r²SCAN gives Al₄NP₂As (R3m) a density of 2.924 g/cc, a mean nearest-neighbor separation of 2.202 angstrom, a lattice parameter a of 3.724 angstrom and a mean first-shell distance ⟨R⟩ for the Al site of 2.272 angstrom.
PBEsol gives AgGeP₂ (I4̄2d) a near-Fermi-level density of states (DOS, window half-width ≈ 0.2 eV) of 0.519 states/eV per atom, an elastic tensor component C11 of 88.29 GPa, an elastic tensor component C12 of 89.24 GPa, an elastic tensor component C13 of 70.26 GPa, an elastic tensor component C33 of 96.73 GPa and an elastic tensor component C44 of 15.45 GPa.